WC run on HfTe2Cl2 (C2/m) (remark: doubtful: it includes the strain energy of another functional's geometry) finished: ΔE_f = -1.14 eV per atom